compound, symmetry, system, functional, remark, result, experiment
Be2YTaSi2, P-3m1, "Lu substituting for Y, 1 in 4", PW91, doubtful: it includes the strain energy of another functional's geometry, substitution energy 0.2 eV, -
MoWS2Se2, Pm, "neutral S-on-Se antisite defect (site 4 of 4), 24 atoms per supercell, pure elements as reference", MACE-MPA-0+D3(BJ) (machine-learned potential), -, formation energy -0.5 eV, -
alpha-CsCl, Pm-3m, "(110) surface, 17.3 Å film", DFT-PBEsol, -, ionization energy 5.4 eV, CsCl (Pm-3m): ionisation energy = 7.71 eV (photoelectric threshold)
ordered W0.25Mo0.75S2, Pmm2, "Se-for-S substitution (site 3 of 4), 1 out of 16", PBE+D3(BJ), -, lattice constant a 3.159 Å; lattice constant b 12.16 Å; lattice constant c 5.470 Å; mean distance from the doped site to its 3 nearest neighbours 2.526 Å; change in volume per atom 0.937 %, -
ordered WSe1.5S0.5, Cm, "2D sheet, 2-layer stack", DFT (LDA), doubtful, electron affinity 4.0 eV, -
NiCo2Fe3, Cmmm, "(010) surface, film thickness 17.5 Å", RPBE, -, magnetic moment 2.1 μB per atom, -
ordered Mg0.5Zn0.5O, R-3m, "neutral vacancy on the O sublattice, 28-atom simulation cell", DFT-PBE, -, mean outward shift of the defect site's first shell of neighbours -0.073 Å; largest shift of a host atom 0.257 Å, -
ordered Sn0.5Ge0.125Si0.375, R3m, "Al-for-Si substitution (next to 3 Ge and 1 Si), 1-in-12 doping, with +1% equibiaxial strain parallel to (0001)", DFT (LDA), -, density of states within about 0.4 eV of the Fermi level 0.161 states/eV per atom, -
bcc In, -, -, DFT-PBE, doubtful, density of states within about 0.4 eV of the Fermi level 0.555 states/eV per atom, -
PbSiGe10, P1, -, PET-OMat-S (machine-learned potential), -, bulk modulus 46 GPa, -
C, -, "F substituting for C in a sheet, 1 in 32", DFT-PBE, -, work function 4.8 eV, -
GaAlAu, F-43m, "(110) surface, film thickness 8.5 Å", r²SCAN+D3(BJ), -, work function 4.7 eV, -
Ge2Sb4SeTe7, Cm, "2D sheet, 1 monolayer", r²SCAN+rVV10, -, mean distance to the nearest neighbour 2.933 Å; height between the outermost atoms 11.05 Å; lattice constant a 4.193 Å; lattice constant b 7.245 Å, -
hexagonal close-packed Ir, -, "(11-20) surface, film thickness 8.3 Å", revPBE, -, work function 4.9 eV, Ir (Fm-3m): work function = 5.67 eV (one particular crystal face)
ordered BiBr0.5Cl2.5, -, 2D sheet, HSE06@PBE, -, calculated band gap 4.2 eV, -
TiTaSi2, Immm, "As substituting for Si, under +1% of biaxial strain in the (010) plane (on the ordered crystal's own axes), 1 in 16", DFT-PBE, -, density of states within about 0.4 eV of the Fermi level 0.518 states/eV per atom, -
NbZr3C4, R-3m, -, DFT-PBE, -, volume 13 Å³ per atom, -
Al2GaInSb4, I-42m, -, PET-OMat-S (machine-learned potential), -, bulk modulus 45 GPa, -
InZn2AgSe4, Fmm2, -, PBE+D3, -, volume 25 Å³ per atom, -
ordered Ge0.375Si0.625, Pm, -, DFT-PBE, -, bulk modulus 78 GPa, -
Bi2ZnAlCu12, P-6m2, -, DFT-PBE, -, density of states within about 0.4 eV of the Fermi level 0.307 states/eV per atom, -
ordered PbS0.6Se0.4, C2/m, "neutral vacancy on the Pb sublattice (site 3 of 3), 30 atoms per supercell, pure elements as reference", DFT-PBEsol, -, formation energy 2.2 eV, -
CoSc3C4, Immm, "(100) surface, film thickness 6.8 Å", PW91, -, density of states within about 0.2 eV of the Fermi level 0.738 states/eV per atom, -
HfGeTe4, Cmc21, "(110) surface, film thickness 7.7 Å", PBE0@PBE, -, electron affinity 3.8 eV, -